First-principles data

With DFT (PBE), we obtain for the (110) surface of KAg3Se2 (space group C2/m) (8.5 Å film) a surface energy γ of 0.14 J/m2.
As measured, Ni (Fm-3m) has a mean surface energy of 2.28 J/m² (solid-vapor surface). Calculations on the (111) surface plane of Ni (10.0 Å film) with DFT (PBEsol) yield a surface energy γ of 2.31 J/m2.
Calculations on the (110) surface plane of SrCaSbI (space group No. 123) (16.5 Å film) with DFT (PBEsol) yield a surface energy γ of 0.28 J/m2.
Experimentally, Co (Fm-3m) has a mean surface energy of 1.95 J/m² (solid-vapour, near melting point). With revPBE, we obtain for the (001) surface plane of fcc Co (5.2 Å film) (remark: doubtful: it includes the strain energy of another functional's geometry) a surface energy γ of 2.34 J/m2.